formula, space group, system, theory, remark, valence band maximum below the vacuum level [eV]
dibismuth triselenide, -, 2D form, HSEsol, -, 6.57
ordered Sn0.5Ge0.5S0.5Se1.5, #8, "2D form, 1 ML", r2SCAN+D3(BJ), doubtful, 6.23